| crystal | space group | system | method | cleavage energy [J/m²] |
|---|---|---|---|---|
| SnGeS2Se2 | Cm, no. 8 | freestanding sheet, 2-layer | PET-MAD-S 1.6+D3(BJ) (machine-learned potential) | 0.3 |